Calculated properties

Ba2Y2CuPtO8 (space group Pnma, No. 62) by r²SCAN => electron effective mass m_e* along the b direction 13 m₀
Cs4Np3Si4O17 (space group C2/m) by r²SCAN => m_e*[001] 2.2 m₀, m_e* (⊥ bc) 43 m₀
C14H18Br2N2O2 (space group P21/c, No. 14) by r2SCAN+rVV10 => m_e*[100] 0.60 m₀, electron effective mass m_e* along the b direction 33 m₀
Rb4Ce3USe8 (space group R-3m) by r2SCAN+rVV10 => m_n* parallel to the (001) plane 9.6 m₀, m_e*[001] 6.3 m₀
C4H8N2O3 (space group P21/c, No. 14) by r2SCAN+rVV10 => electron effective mass m_e* along the b direction 1.8 m₀, m_e*[001] 2.0 m₀, m_e* (⊥ bc) 5.4 m₀
Ag3PdBr7 (space group Cm, No. 8) by r2SCAN+rVV10 => m_e* (18° from a*) 0.54 m₀, electron effective mass at 18° from the c axis 0.88 m₀, electron effective mass m_e* along the b direction 0.92 m₀
CsRbTl2Te2 (space group P-3m1, No. 164) by r2SCAN+rVV10 => m_n* parallel to the (001) plane 0.32 m₀, m_e*[001] 0.88 m₀
C6H4CsNO3 (space group P21/c, No. 14) by r2SCAN+rVV10 => conduction-band effective mass at 10° from the a axis 4.5 m₀, electron effective mass along a direction 10° from the reciprocal axis c* 7.0 m₀, electron effective mass m_e* along the b direction 9.2 m₀
InTaO4 (space group Pnc2, No. 30) by r²SCAN => m_e*[100] 0.78 m₀, m_e*[001] 1.5 m₀, electron effective mass m_e* along the b direction 2.4 m₀
Y2CI2 (space group P-3m1, No. 164) by r2SCAN+rVV10 => m_n* parallel to the (001) plane 0.36 m₀, m_e*[001] 3.2 m₀
C16H10N2OS (space group P-1) by r2SCAN+rVV10 => m_e* (6° from a*) 8.9 m₀
C17H13ClFNO3 (space group P-1, No. 2) by r2SCAN+rVV10 => effective electron mass along a direction 2° from [010] 4.5 m₀
CoPSe (space group Pca21, No. 29) by r²SCAN => m_e*[100] 1.4 m₀, electron effective mass m_e* along the b direction 1.6 m₀, m_e*[001] 1.9 m₀
TlAu(IO3)4 (space group C2, No. 5) by r²SCAN => conduction-band effective mass at 4° from the a axis 2.5 m₀, electron effective mass along a direction 4° from the reciprocal axis c* 16 m₀, electron effective mass m_e* along the b direction 17 m₀
BaAgTaSe4 (space group P21/m, No. 11) by r2SCAN+rVV10 => electron effective mass along a direction 17° from the reciprocal axis c* 1.9 m₀, electron effective mass m_e* along the b direction 3.6 m₀, conduction-band effective mass at 17° from the a axis 5.4 m₀
YSc3S6 (space group P21/m) by r²SCAN => electron effective mass m_e* along the b direction 0.49 m₀, electron effective mass along a direction 13° from the reciprocal axis c* 1.3 m₀, conduction-band effective mass at 13° from the a axis 1.9 m₀
Mn3S4 (space group P-1) by r²SCAN => conduction-band effective mass at 19° from [101] 0.25 m₀, conduction-band effective mass at 6° from [1−10] 1.2 m₀, conduction-band effective mass at 30° from [11−1] 4.0 m₀
Au2InAsSe4 (space group P1, No. 1) by r2SCAN+rVV10 => conduction-band effective mass at 7° from the a axis 0.28 m₀, electron effective mass at 10° from the c axis 0.34 m₀, effective electron mass at 8° to the b* axis 2.2 m₀
RbGaSbH (space group P3m1) by r2SCAN+rVV10 => m_n* parallel to the (001) plane 0.062 m₀, m_e*[001] 0.64 m₀
K3Ac3PaS8 (space group R-3m, No. 166) by r2SCAN+rVV10 => m_n* parallel to the (001) plane 1.9 m₀, m_e*[001] 1.7 m₀
EuZnCl4 (space group I41/a, No. 88) by r2SCAN+rVV10 => m_n* parallel to the (001) plane 0.43 m₀, m_e*[001] 0.61 m₀
V2OF7 (space group Cm, No. 8) by r2SCAN+U+rVV10 => m_e* (⊥ bc) 3.7 m₀, electron effective mass m_e* along the b direction 40 m₀
Sm(IO3)3 (space group P21/c, No. 14) by r²SCAN => conduction-band effective mass at 19° from [101] 3.2 m₀, electron effective mass m_e* along the b direction 3.5 m₀, conduction-band effective mass at 15° from [10−1] 6.3 m₀
CdNiPuO6 (space group C2/c) by r2SCAN+U => electron effective mass m_e* along the b direction 4.4 m₀, m_e* (2° from a*) 12 m₀
Dy(SeO3)Cl (space group Pnma, No. 62) by r²SCAN => electron effective mass m_e* along the b direction 1.7 m₀, m_e*[001] 9.9 m₀, m_e*[100] 10 m₀
KLiMn(CO3)(PO4) (space group P21) by r2SCAN+U => electron effective mass m_e* along the b direction 0.47 m₀
K2GeSe3 (space group C2/m, No. 12) by r2SCAN+rVV10 => electron effective mass m_e* along the b direction 0.59 m₀, electron effective mass along a direction 16° from the reciprocal axis c* 0.79 m₀, conduction-band effective mass at 16° from the a axis 2.2 m₀
CrSiS3 (space group R-3, No. 148) by r2SCAN+rVV10 => m_n* parallel to the (001) plane 1.1 m₀, m_e*[001] 4.9 m₀
C18H12N2O4Zn (space group P-1, No. 2) by r2SCAN+rVV10 => conduction-band effective mass at 13° from the a axis 6.1 m₀, electron effective mass at 2° from the c axis 30 m₀
Cs2NbO4H (space group Cmc21, No. 36) by r²SCAN => electron effective mass m_e* along the b direction 0.55 m₀, m_e*[100] 0.59 m₀, m_e*[001] 0.59 m₀
GdTiSbO6 (space group P312, No. 149) by r²SCAN => m_n* parallel to the (001) plane 0.90 m₀, m_e*[001] 3.5 m₀
KNaPb2Br6 (space group R3, No. 146) by r2SCAN+rVV10 => m_n* parallel to the (001) plane 1.0 m₀, m_e*[001] 0.69 m₀